DFT results

OH-terminated α-cristobalite SiO$_{2}$(101) bearing 4.9 single Si–OH groups per square nanometer, O atom (in C3H11HfO6Ti; bonded to H and Hf; one of 2 alike) of the adsorbed product of the step Hf-O-H* + Ti(OMe)4 → Hf-O-Ti(OMe)3* + MeOH (earlier: HfCl4 binds at O-H and loses Cl as HCl, then H2O replaces the grafted group's Cl with OH, releasing HCl (three times)), surface concentration Γ = 0.61 nm⁻²
functional: r2SCAN on r2SCAN+rVV10 geometries
remark: the product may have lower forms
Bader charge on O in the ground state: -1.29 e
Bader charge of O with the core hole (hole charge included): -0.77 e
number of electrons gained by the adsorbate on core-hole formation from Bader analysis, which overestimates the charge transfer: 0.13
difference between the highest and lowest initial-state O 1s shifts of like atoms: 0.16 eV